Simulation summary

When SrAuAs(11-20) surface (space group P63/mmc, no. 194) (8.9 Å film) is calculated with DFT-LDA, the ionization potential (IP) is 3.86 eV.